formula	space group	case	theory	remark	result
LaAuIn	Pnma, No. 62	(110) face, 8.1 Å thick	BEEF-vdW	-	density of states within about 0.2 eV of the Fermi level 0.681 states/eV per atom
Ba<sub>3</sub>In<sub>3</sub>Ga<sub>2</sub>	P6<sub>3</sub>/mmc, No. 194	neutral In-on-Ga antisite, 32-site supercell	DFT-PBEsol	-	density of states within about 0.4 eV of the Fermi level 0.536 states/eV per atom
Pd<sub>3</sub>NiSb<sub>8</sub>	R-3, No. 148	neutral interstitial C, 24-site supercell	rev-vdW-DF2	-	density of states within about 0.4 eV of the Fermi level 0.403 states/eV per atom
double perovskite Ba<sub>2</sub>CdTeO<sub>6</sub>	-	(110) face, 8.8 Å thick	HISS+SOC	doubtful: it includes the strain energy of another functional's geometry	surface energy 1.13 J/m²
CdCl2-type cadmium dibromide	-	2D slab, 3 layers thick	r2SCAN+D3(BJ)	-	electron affinity 3.96 eV
AgCu<sub>5</sub>Zn<sub>4</sub>	P4/mmm, No. 123	substitutional Mg impurity at the Ag site, site fraction 1/4	DFT-r2SCAN	-	density of states within about 0.4 eV of the Fermi level 0.239 states/eV per atom
Fe<sub>2</sub>Co<sub>5</sub>RuGa<sub>8</sub>	I4/mmm, No. 139	-	MACE-MPA-0 (machine-learned potential)	-	bulk modulus 159 GPa
PdNi<sub>2</sub>	P-3m1, No. 164	-	DFT-PBEsol	-	net magnetic moment 0.52 μB per atom
Ti5Mo3	P4/mmm	(110) surface, 11.2 Å film	EAM (force field)	-	surface energy 1.61 J/m²
CaHfNi<sub>2</sub>	P4/mmm, No. 123	(110) face, 6.8 Å thick	OFR2	-	work function 3.24 eV
AgAlTe2	I-42d	Ni substituting for Ag, 1 in 8	r2SCAN+rVV10	doubtful: it includes the strain energy of another functional's geometry	substitution energy 0.70 eV
Cu<sub>4</sub>TeSe<sub>5</sub>	Pmmn, No. 59	substitutional S impurity at the Se site (next to 4 Cu), site fraction 1/20	DFT-HSE06	doubtful: it includes the strain energy of another functional's geometry	substitution energy -0.04 eV